Simulation summary

- Ag₂MnGeS₄ [I4̄], point defect V_Mn (q = 0), 32-atom cell: r²SCAN+rVV10 net spin moment of the cell 3.001 μB, largest spin moment on one atom 4.337 μB
- Co [Fm-3m], W substituting for Co, 1 in 27: r2SCAN meta-GGA (remark: doubtful) net spin moment of the cell 45.34 μB
- Cs₂NaTlF₆ [Fm3̄m], point defect Au_Tl, 1 in 4: DFT (PBEsol) net spin moment of the cell 2 μB, largest spin moment on one atom 1.026 μB
- Ba₆SSe₅ [C2/m], point defect Sb_Se (site 2 of 3), 1 in 20: r2SCAN meta-GGA net spin moment of the cell 1 μB